Simulation summary

Within r2SCAN+rVV10, a surface Ni atom (bonded to 4 Si, and to C of the adsorbate; 0.1 Å below the adsorbate-free surface's top heavy atom) beside intact adsorbed CF on clean NiSi(010) surface (indexed in Pnma with b as the shortest axis) (0.89 nm⁻² coverage) (remark: the thin slab distorts; the surface is metastable, as it has a lower form; a bond of the surface opens) is found to have a d_min(Ni–Si) of 2.26 Å, a maximum bond distance r_max(Ni–Si) of 2.28 Å and a Ni–C(ads) bond length of 2.08 Å.